Calculated properties

| compound | case | functional | remark | binding energy of occupied level 10 (counted from the highest, with levels of like energy grouped) [eV] | binding energy of occupied level 11 (counted from the highest, with levels of like energy grouped) [eV] | binding energy of occupied level 12 (counted from the highest, with levels of like energy grouped) [eV] | binding energy of occupied level 13 (counted from the highest, with levels of like energy grouped) [eV] |
|---|---|---|---|---|---|---|---|
| gaseous SeMe(iPr) | name: isopropyl(methyl)selenium | G0W0@ωB97X-D3(BJ)//ωB97X-D3(BJ) | not checked against measurements | 20.5 | 22.5 | 23.5 | 25.4 |
| gaseous CH3CHF2 | name: 1,1-difluoroethane | G0W0@ωB97X-D3(BJ)//ωB97X-D3(BJ) | not checked against measurements | 22.0 | 25.4 | 37.4 | 38.9 |